DFT results

At the PBE0-D3(BJ)/SMD//B3LYP-D4 level, Si-H bond oxidation by H2O2 in water (SiGe cluster model Si(GeH3)3-H) (microsolvated by 3 additional H2O, c(etchant) = 1 mol/L, oxidation in multiple steps) (remark: this method missed its lab check) shows a ΔG‡ at 25 °C (maximum rise in G from the reactants or any prior minimum) of 133.0 kJ/mol and a log10 of the Eyring rate constant per bond (s⁻¹) at 25 °C and 1 M etchant of -10.5.